Crystal & Case & Method & Remark & log₁₀[r_uptake(H-terminated Si)/r_uptake(SiO2)] at 150 °C & log₁₀[r_uptake(H-terminated Si)/r_uptake(SiO2)] at 250 °C & log₁₀[r_uptake(H-terminated Si)/r_uptake(SiO2)] at 350 °C \\
\hline
H-terminated Si(100)-(2×1) (one H per dimer atom) vs. a-SiO2 (4.1 OH/nm²) & initial uptake of Mo(CO)6 with no inhibitor, precursor supplied at 10 Pa & transition-state theory on ωB97M-V//r2SCAN+rVV10 (no better than guessing on published processes) & r2SCAN+rVV10 missed its lab check on sticking probabilities; first steps on ideal surfaces, not a film's selectivity; one patch of a glass that a learned potential made; the slab has a lower form; this approach missed its lab check on selectivity & -6.6 & -5.1 & -4.1 \\